Compound & System & Theory & Remark & Maximum harmonic vibrational wavenumber of H [cm^-1] & Bader charge of H [e] \\
\hline
an O vacancy holding one H in amorphous In-Si oxide (In:Si = 14:1) & charge -1, with H bonded to In at 1.85 Å, In at 1.95 Å, and 2.48 Å from the nearest O & r2SCAN & a learned potential made the glass; this method's wavenumbers just missed their lab check & 1526 & -0.47 \\
single H trapped at an O vacancy in amorphous In–Ti–O with an In:Ti cation ratio of 5:1 & charge +1, with H bonded to In at 1.77 Å, In at 1.98 Å, and 2.50 Å from the nearest O & r2SCAN & a learned potential made the glass; this method's wavenumbers just missed their lab check & 1752 & -0.41 \\
an O vacancy holding one H in amorphous Sn-Zn oxide (Sn:Zn = 2:1) & charge -1, with H bonded to Sn at 1.81 Å, Zn at 1.92 Å, and 2.56 Å from the nearest O & r2SCAN & a learned potential made the glass; this method's wavenumbers just missed their lab check & 1500 & -0.42 \\
hydrogen interstitial defect in a-Sn-Zn-O, Sn/Zn = 1/2 & charge -1, with H bonded to Zn at 1.75 Å, Sn at 1.97 Å, and 2.69 Å from the nearest O & r2SCAN & a learned potential made the glass; this method's wavenumbers just missed their lab check & 1232 & -0.44 \\